Computed values

When Fe3Li5O8 in P2/m, No. 10 is calculated with r2SCAN, the density is 4.01 g/cm³, the energy above competing phases is 18 meV/atom and the cohesive energy is 4.67 eV/atom.
When La4Pt3Si2Te2 in Imm2, No. 44 is calculated with PBE, the density is 8.60 g/cm³, the cohesive energy is 5.58 eV/atom and the states at Fermi level is 0.28 per eV per atom.